[harmonic transition-state theory on RPBE//rev-vdW-DF2] the reaction Ru(PhEt)(chd)* → Ru(cyclo[C(CHCH3)CHCHCHCHCH])(chd)* + H* on Ru(0001) precovered with 1.3 PhEt per nm², 1.59 nm² cell, PhEt: ethylbenzene, chd: 1,3-cyclohexadiene (remark: may be too fast, as any rise to the separated fragments isn't counted; the reactant is unbound in this method, so this means little): lg(k_fwd/s⁻¹) at 200 °C = 3.0, lg(k_fwd/s⁻¹) at 300 °C = 4.7, lg(k_fwd/s⁻¹) at 400 °C = 6.0